DFT results

With HSE06 on r²SCAN geometries, we obtain for an O atom (bonded to 1 In and 2 Ga at 1.86 to 2.11 Å) in reduced-density amorphous InGaZnO4 (ρ = 5.24 g cm⁻³) (no defects, quench #1) (remark: such values missed their lab check; a learned potential made the glass) a quadrupole coupling C_Q of ¹⁷O of 5.55 MHz.